{"formula": "c-silicon", "case": "Al interstitial defect, lowest-energy structure taken separately for each charge", "xc": "DFT-HSE06", "change in formation energy at a hydrostatic volume change of -1.5% (charge +1, Fermi level at the valence band top) [meV]": 117, "change in formation energy at a hydrostatic volume change of +1.5% (charge +1, Fermi level at the valence band top) [meV]": -115, "change in formation energy at -2% biaxial strain in the (001) plane (charge +1, Fermi level at the valence band top) [meV]": 264, "change in formation energy at +2% biaxial strain in the (001) plane (charge +1, Fermi level at the valence band top) [meV]": -52, "change in formation energy at -1% strain under uniaxial stress along [110] (charge +1, Fermi level at the valence band top) [meV]": 115, "change in formation energy at +1% strain under uniaxial stress along [110] (charge +1, Fermi level at the valence band top) [meV]": -11}
{"formula": "gas-phase reaction Mo(CO)5 + Si(NH2)4 → MoH(NHSi(NH2)3)(CO)5", "case": "second reactant: a molecular model of an amino group; surface modeled: silicon nitride", "xc": "ωB97X-D3(BJ)", "remark": "the product's new H bridges the metal and a ligand's carbon", "H-N distance (broken bond, in the product) [Å]": 2.65, "H-N Mayer bond order (broken bond, in the product)": 0.04, "Mo-H distance (new bond in the product) [Å]": 1.79, "Mo-H Mayer bond order (new bond in the product)": 0.53, "Mo-N distance (new bond in the product) [Å]": 2.12, "Mo-N Mayer bond order (new bond in the product)": 0.71}
{"formula": "quartz (silicon dioxide)", "sg": "P3221", "case": "substitutional F impurity at the O site next to a F interstitial defect, charge -1, spin 1/2, about C1 symmetry, nucleus: F with 1 Si at 1.67 Å, part of the defect, 2.8 Å from the atom with the most spin", "xc": "DFT-HSE06", "remark": "this charge is never the stable one; in a test radical the isotropic part was over 25% off the all-electron value", "principal ¹⁹F hyperfine value (smallest in size) [MHz]": 145, "principal ¹⁹F hyperfine value (middle in size) [MHz]": 149, "principal ¹⁹F hyperfine value (largest in size) [MHz]": 347, "core-polarization part of the isotropic ¹⁹F hyperfine coupling [MHz]": -40.3}
{"formula": "MoH* + H* → Mo* + H2* on Mo(110)", "xc": "harmonic transition-state theory on rev-vdW-DF2", "remark": "this method missed its lab check on barriers; only an estimate, as no saddle converged", "log10 of the forward rate constant in s⁻¹ (200 °C, per site at unit coverages)": 3.6, "log10 of the forward rate constant in s⁻¹ (300 °C, per site at unit coverages)": 5.5, "log10 of the forward rate constant in s⁻¹ (400 °C, per site at unit coverages)": 6.8, "log10 of the backward rate constant in s⁻¹ (300 °C, per site at unit coverages)": 12.2}
{"formula": "gas-phase reaction Zn(OiPr)2 + NH3 → Zn(NH2)(OiPr) + iPrOH", "xc": "r2SCAN-D4//PBE0-D3(BJ)", "remark": "not checked against measurements; the saddle lies below the separated products; the reactants first form a complex; the barrier from the reactants' complex may be much higher", "activation enthalpy at 298 K (one step, from separated reactants) [kJ/mol]": -8.7}
{"formula": "surface decomposition of SiI2* to SiI* + I* on the Si termination of NbSi2(10-12)", "xc": "harmonic transition-state theory on optB88-vdW//rev-vdW-DF2", "remark": "the same calculation in rev-vdW-DF2 missed its lab check on barriers; the surface itself rearranges", "log10 of the forward rate constant in s⁻¹ (200 °C)": 12.2, "log10 of the forward rate constant in s⁻¹ (300 °C)": 12.3, "log10 of the forward rate constant in s⁻¹ (400 °C)": 12.3}
{"formula": "the reaction SiCl2I* → SiClI* + Cl* on Si-terminated C54-TiSi2(111)", "xc": "optB88-vdW//rev-vdW-DF2", "remark": "the same calculation in rev-vdW-DF2 missed its lab check", "activation barrier from the adsorbed reactant [eV]": 0.25}
{"formula": "reaction 9 NiSi2(s) + Ni(CH2CHCH2)Cp(g) → 10 NiSi(s) + 8 SiC(s) + 5 H2(g)", "xc": "r2SCAN+rVV10//rev-vdW-DF2", "remark": "this method missed its lab check, putting depositions too far uphill", "electronic reaction energy [eV]": -6.74, "reaction free energy with each gas at 1 bar (200 °C) [eV]": -9.21, "reaction free energy with each gas at 1 bar (300 °C) [eV]": -9.51, "reaction free energy with each gas at 1 bar (400 °C) [eV]": -9.82}
{"formula": "SiH4 on clean hexagonal La2O3(0001)", "case": "undissociated, 0.83 molecules/nm²", "xc": "RPBE-D3//r2SCAN+rVV10", "remark": "not checked against measurements", "adsorption energy (negative if bound) [eV]": -0.16}
{"formula": "Al segregant at the N-terminated Cu(111)/TiN(111) coincidence interface", "case": "Γ = 1/0.66 atoms/nm², 4:3 interface supercell, twisted by 30°, TiN lattice strained -2.4% and -2.4%", "xc": "DFT-r2SCAN", "remark": "not checked against measurements; an idealized interface, with no sites tried inside the TiN; may not be fully relaxed", "free-surface segregation energy from a substitutional site in bulk Cu (negative if bound) (solute on the Cu fracture surface) [eV]": -0.17}
{"formula": "hydroxylated (-111) surface of monoclinic HfO2 with 2.3 terminal and 2.3 bridging OH groups per nm²", "case": "Zr atom (bonded to 4 Cl, and to 2 O of the surface) of intact adsorbed ZrCl4, surface coverage 0.76 nm⁻²", "xc": "PBEsol ΔSCF on r2SCAN+rVV10 geometries", "remark": "its lab check passed, but had no case like this; its calibration, in a metal, may not carry over; at best metastable, as a reacted form is lower; a bond of the surface opens; less sure for a transition metal in a compound", "core-level Zr 3d5/2 binding energy (from the vacuum level of the adsorbate-free surface, calibrated to one measured line) [eV]": 186.96}
{"formula": "am-In2O3", "case": "In atom (with a share of the trapped electrons; neighbours O at 2.16, 2.17, 2.26 and 2.28 Å; nearest metal In at 2.93 Å; 3.53 Å from the defect) at interstitial H (charge -1; as a hydroxyl; nearest metals In at 2.6 Å, In at 2.7 Å, In at 3.0 Å, In at 3.2 Å and In at 3.2 Å)", "xc": "DFT-r2SCAN", "remark": "not checked against measurements; a learned potential made the glass; it may ionize in a larger cell; metals trap two of the electrons, and in HSE06 such forms are almost never as stable as charge +1; includes a lasting rearrangement of the glass; without the cell's charged background, about 0.2 eV higher per unit of positive charge; with the core hole its sign may differ", "initial-state In 1s binding-energy shift (relative to its element's mean in the defect-free film) [eV]": 0.51, "initial-state In 1s binding-energy shift (relative to the same atom without the defect) [eV]": 0.31}
{"formula": "reaction cyclo[C(CH2CH3)CH(O)CHCHCHCH]* → PhEt* + O* on Ru(10-15)", "case": "PhEt: ethylbenzene", "xc": "harmonic transition-state theory on RPBE//rev-vdW-DF2", "log10 of the forward rate constant in s⁻¹ (200 °C)": 12.6, "log10 of the forward rate constant in s⁻¹ (300 °C)": 12.8, "log10 of the forward rate constant in s⁻¹ (400 °C)": 12.9, "log10 of the backward rate constant in s⁻¹ (300 °C, per site at unit coverages)": -3.5}
{"formula": "bare W(110) versus methylated amorphous SiO2 (a model of SiOCH), with 2.8 Si-CH3 and 1.4 OH per nm²", "case": "initial uptake of tetrakis(dimethylamido)hafnium after the inhibitor butanal (100 Pa; a layer with a one-molecule gap in each cell wherever it stays), precursor at 10 Pa", "xc": "transition-state theory on r2SCAN+rVV10 (no better than guessing on published processes)", "remark": "this method missed its lab check on sticking probabilities; first steps on ideal surfaces, not a film's selectivity; one patch of a glass that a learned potential made; the limits are for a further step that takes 1 s or no time; the slab may have a lower form; this approach missed its lab check on selectivity; uptake on SiOCH may be too high; uptake on W(110) may be too high", "lower limit of log10 of the uptake rate on W(110) over that on SiOCH (150 °C)": -4.1, "lower limit of log10 of the uptake rate on W(110) over that on SiOCH (250 °C)": -5.4, "lower limit of log10 of the uptake rate on W(110) over that on SiOCH (350 °C)": -6.2, "upper limit of log10 of the uptake rate on W(110) over that on SiOCH (150 °C)": -1.2, "upper limit of log10 of the uptake rate on W(110) over that on SiOCH (250 °C)": -3.0, "upper limit of log10 of the uptake rate on W(110) over that on SiOCH (350 °C)": -4.3}
{"formula": "amorphous InGaZnO4", "case": "O atom (neighbours Ga at 1.83 Å (which has 3 O), Ga at 1.92 Å (5 O), Zn at 1.92 Å (4 O); 3.72 Å from the defect) at an O vacancy holding one H (charge 0; as H on metal; the missing O was bonded to 1 Ga and 2 Zn; nearest metals Zn at 1.9 Å, Ga at 1.9 Å, Zn at 2.2 Å, Ga at 2.8 Å and Zn at 2.9 Å)", "xc": "DFT-r2SCAN", "remark": "not checked against measurements; a learned potential made the glass; the structure isn't a minimum in HSE06; this form is never the stable one in HSE06", "isotropic ¹⁷O hyperfine coupling [MHz]": -35.3, "principal ¹⁷O hyperfine value (smallest in size) [MHz]": -20.0, "principal ¹⁷O hyperfine value (middle in size) [MHz]": -20.5, "principal ¹⁷O hyperfine value (largest in size) [MHz]": -65.5}
{"formula": "atomic O adsorbed on β-Si3N4(0001) with 6.0 NH2 and 6.0 NH per nm²", "case": "coverage 0.67 per nm²", "xc": "r2SCAN+rVV10", "remark": "not checked against measurements; at best metastable, as a reacted form is lower in r2SCAN+rVV10", "adsorption energy (negative if bound) [eV]": -2.35, "adsorption energy (against half a free O2 molecule) [eV]": 0.49}
{"formula": "CuAl2", "sg": "I4/mcm", "case": "interstitial P, most stable site, P next to 4 Al", "xc": "DFT-r2SCAN", "Bader charge of P [e]": -2.09, "Bader volume of P [Å³]": 23.9}
{"formula": "gas-phase reaction GaEtCl2 → GaCl2 + Et", "xc": "PBE0-D3(BJ)", "Ga-C distance to the leaving ligand in the reactant [Å]": 1.943, "total Wiberg-Mayer bond order to the leaving ligand": 0.88, "relaxed force constant of the bond that breaks [N/m]": 237, "Bader charge on the leaving ligand in the reactant [e]": -0.27, "electronic dissociation energy to unrelaxed fragments [kJ/mol]": 330}
{"formula": "aqueous conversion of [NiCl3(H2O)3]⁻ (octahedral, triplet) to [NiCl3(H2O)]⁻ (tetrahedral, triplet)", "case": "H₂O(l) used to balance the equation", "xc": "LC-ωPBE-D3(BJ)/SMD//B3LYP-D4 with no outer waters", "remark": "not checked against measurements", "standard Gibbs energy change at 25 °C [kJ/mol]": -1.7}
{"formula": "amorphous InGaZnO_x (In/Ga/Zn molar ratio 1/3/2)", "case": "O atom (neighbours Ga at 1.84 Å (which has 4 O), Ga at 1.88 Å (3 O), Zn at 2.00 Å (4 O); 2.92 Å from the defect) at an O vacancy (charge +1; the missing O was bonded to 2 Ga and 2 Zn; nearest metals Zn at 1.6 Å, Ga at 1.8 Å, Ga at 2.3 Å, Zn at 2.4 Å and Ga at 3.4 Å)", "xc": "LAK on r2SCAN geometries", "remark": "a learned potential made the glass; this form is never the stable one in HSE06", "net s spin on the atom (in its PAW sphere) [electrons]": 0.007, "net p spin on the atom (in its PAW sphere) [electrons]": 0.056}
{"formula": "GaN", "sg": "P63mc", "case": "wurtzite structure, in shear on (11-22) along [11-2-3], other stresses relaxed", "xc": "RPBE", "remark": "not checked against measurements", "engineering shear strain at the peak stress [%]": 24.5}
{"formula": "gaseous Zr(NEtMe)", "case": "name: (ethylmethylamido)zirconium", "xc": "PBE0-D3(BJ)//ωB97X-D3(BJ)", "remark": "not checked against measurements", "anion vertical detachment energy [eV]": 0.64}
{"formula": "a-TiO2 with an OH site density of 4.1 sites/nm²", "case": "reaction O-[C5H13O2Si]* + HfCl4 → O-HfCl3* + [C5H13O2Si]Cl* at a full inhibitor layer of trimethoxy(propyl)silane (bound by Si(nPr)(OMe)3 + H* → SiC5H13O2* + CH4O; 2.0 per nm²), in-plane cell area 1.46 nm²", "xc": "ωB97M-V//r2SCAN+rVV10", "remark": "not checked against measurements; one patch of a glass that a learned potential made", "reaction energy (from the separated reactants to the adsorbed products) [eV]": -0.67}
{"formula": "magnesia", "sg": "Fm-3m", "case": "decohesion between adjacent (210) planes", "xc": "DFT-r2SCAN", "remark": "this method missed its lab check; leaves out plastic flow and lattice trapping", "Griffith mode-I fracture toughness (lowest over the crack front's directions) [MPa m^0.5]": 1.03, "Griffith mode-I fracture toughness (highest over the crack front's directions) [MPa m^0.5]": 1.05}
{"formula": "180° (10-10) wall in R3c-structured LiTaO3", "case": "ferroelectric X wall, ε1 = ε2 = -1% (axis 3 polar)", "xc": "r2SCAN+rVV10", "remark": "not checked against measurements", "theoretical band gap (of a single domain, on the supercell's k-mesh) [eV]": 4.4, "theoretical band gap (with the walls, on the supercell's k-mesh) [eV]": 4.0, "valence band edge relative to a single domain's [eV]": 0.05, "conduction band edge relative to a single domain's [eV]": -0.36}
{"formula": "benzaldehyde adsorbed on bare W(110)", "case": "undissociated, 0.88 molecules/nm²", "xc": "r2SCAN+rVV10", "net Bader charge on the adsorbate [e]": -1.85, "work function change on adsorption [eV]": -0.76}
{"formula": "gaseous TiHF", "case": "name: fluorohydridotitanium", "xc": "ωB97M-V//ωB97X-D3(BJ)", "remark": "the singlet is spin-contaminated, so the true gap is probably about twice this", "electronic energy of the singlet relative to the triplet [eV]": 0.36}
{"formula": "decomposition step of surface-bound cyclic CH2CH2CH2CH2CH2 to cyclic CH2CH2CH2CH2CH plus adsorbed H on Cu(111)", "xc": "rev-vdW-DF2", "C-H distance in the transition state (breaking bond) [Å]": 1.88, "magnitude of the transition state's imaginary frequency (rigid slab) [cm-1]": 645, "net Bader charge on the adsorbate in the transition state [e]": -0.17, "zero-point correction to the forward barrier [eV]": -0.17}
{"formula": "isolated neutral He–Kr diatomic system", "case": "lowest electronic state found, relative to the separated-atom limit", "xc": "scalar-relativistic PBE0", "remark": "the same calculation in r2SCAN missed its lab check on noble gases' repulsion below 80 eV", "interaction energy (0.7 Å apart) [eV]": 72.96, "interaction energy (0.8 Å apart) [eV]": 48.66, "interaction energy (0.9 Å apart) [eV]": 34.52, "interaction energy (1 Å apart) [eV]": 25.32, "interaction energy (1.1 Å apart) [eV]": 18.62, "interaction energy (1.2 Å apart) [eV]": 13.72}
{"formula": "tantalum trialuminide", "sg": "I4/mmm", "case": "slip by 1/2[11-1] on the (112) plane, slip between atomic layers separated by 2.29 Å", "xc": "LDA on r2SCAN geometries", "remark": "not checked against measurements", "unstable stacking fault energy (relaxed only along the normal) [mJ/m²]": 1823}
{"formula": "(2×2)-O_fcc/Ir(111) at θ_O = 0.25", "case": "surface Ir atom (bonded to 9 Ir, and to O of the adsorbate; 1.2 Å below the adsorbate-free surface's top heavy atom) beside intact adsorbed O2, surface coverage 0.98 nm⁻²", "xc": "r2SCAN ΔSCF on r2SCAN+rVV10 geometries", "core-level Ir 4f7/2 binding energy (from the Fermi level, calibrated to one measured line) [eV]": 60.59, "core-level Ir 4f7/2 binding-energy shift (relative to the substrate's own line) [eV]": -0.22, "initial-state part of the Ir 4f7/2 shift (relative to the substrate's own line) [eV]": -0.32, "final-state (screening) part of the Ir 4f7/2 shift (relative to the substrate's own line) [eV]": 0.10}
{"formula": "gas-phase SiCl2⁺ production via e⁻ + SiCl2(C2H4) → SiCl2⁺ + C2H4 + 2e⁻", "xc": "r2SCAN-D4//ωB97X-D3(BJ)", "remark": "not checked against measurements", "thermochemical threshold energy at 0 K [eV]": 10.50}